Calculated properties

In3AlSb2As2 [Pmm2] was studied in r2SCANh, where its mixing energy relative to In3AlAs4 and In3AlSb4 in the Pmm2 structure equals 26.71 meV atom⁻¹.